Compound & System & Method & Remark & Fermi level, counted upwards from the conduction band minimum, at which the ion takes two electrons and parts into a neutral O vacancy and a distant ion (charge +1) [eV] \\
\hline
F on O's site in amorphous InGaZnO4 (cooled at 270 K/ps) & at an O site originally bonded to Ga at 1.90 Å, Zn at 1.98 Å, Zn at 2.05 Å, In at 2.19 Å & HISS & a learned potential made the glass; not checked against measurements; one site in one model & 0.44 \\